Simulation summary

L10 NiPt (P4/mmm), (101) surface, 8.7 Å film | DFT-r2SCAN | net magnetization 0.71 μB/atom